Computed values

With r²SCAN, we obtain for Zr5Si2Bi (I4/mcm, no. 140) a mean atomic volume of 21 Å3/atom.